Computed values

Within GLLB-SC, ordered GaP0.5As0.5 in Cm, no. 8 is found to have an electron effective mass of 0.09 m_e.

Within DFT (PBEsol), ordered ZnS0.25Se0.25Te0.5 in P3m1, no. 156 is found to have an electron effective mass of 0.11 m_e.